DFT results

* Si(100)-(2×1), with one H on each dimer atom, reaction Si(nPr)(OMe)3 → Si(nPr)(OMe)2* + OMe* (opening one of the surface's Si-Si bonds; Si(nPr)(OMe)3 = trimethoxy(propyl)silane), 1.18 nm² cell: rev-vdW-DF2//r2SCAN+rVV10 (remark: r2SCAN+rVV10 missed its lab check on barriers) activation barrier from the adsorbed state 1.61 eV, TS energy relative to separated reactants 1.10 eV